When NbCr2C2 (R-3m) is calculated with PBEsol, the calculated electronic band gap is 0.00 eV.
When InGeScTe3 (C2) is calculated with SCAN+rVV10, the calculated electronic band gap is 0.00 eV.